When a neutral germanium-on-magnesium antisite defect (site 1 of 2) in rhombohedral ordered MgGe0.5Si0.5O3 (No. 146) (simulation box of 40 atoms) is calculated with DFT (PBE), the mean outward relaxation of the nearest neighbours around the defect is 0.112 Å and the largest displacement magnitude among host-lattice atoms is 0.152 Å. We ran DFT (PBEsol) on a neutral Si vacancy in GeSiO4 (P-421m) (24-atom cell) and found that its mean outward relaxation of the nearest neighbours around the defect is 0.104 Å and its largest displacement magnitude among host-lattice atoms is 0.137 Å. We ran DFT (PBEsol) on a neutral calcium-on-copper antisite defect in infinite-layer CaCuO2 (simulation box of 32 atoms) and found that its mean outward relaxation of the nearest neighbours around the defect is 0.101 Å and its largest displacement magnitude among host-lattice atoms is 0.198 Å. When a neutral vacant aluminum site in rhombohedral ZnAl (No. 166) (simulation box of 50 atoms) is calculated with DFT (PBE), the mean outward relaxation of the nearest neighbours around the defect is -0.063 Å and the largest displacement magnitude among host-lattice atoms is 0.088 Å. We ran DFT (PBEsol) on a neutral tin-on-silicon antisite defect (site 3 of 3) in trigonal ordered Sn0.5Si0.5C (No. 156) (simulation box of 36 atoms) and found that its mean outward relaxation of the nearest neighbours around the defect is 0.211 Å and its largest displacement magnitude among host-lattice atoms is 0.214 Å. We ran DFT (PBEsol) on a neutral vacant iron site in tetragonal LiFeP (No. 129) (simulation box of 24 atoms) and found that its mean outward relaxation of the nearest neighbours around the defect is -0.028 Å and its largest displacement magnitude among host-lattice atoms is 0.042 Å. When a neutral Ti vacancy (12-fold site) in Ti5Te4 (I4/m) (27-atom cell) is calculated with DFT (PBEsol), the mean outward relaxation of the nearest neighbours around the defect is -0.034 Å and the largest displacement magnitude among host-lattice atoms is 0.111 Å. When a neutral silicon-on-cobalt antisite defect (site 2 of 2) in orthorhombic Co3NiSi8 (No. 65) (simulation box of 24 atoms) is calculated with DFT (PBE), the mean outward relaxation of the nearest neighbours around the defect is 0.126 Å and the largest displacement magnitude among host-lattice atoms is 0.128 Å.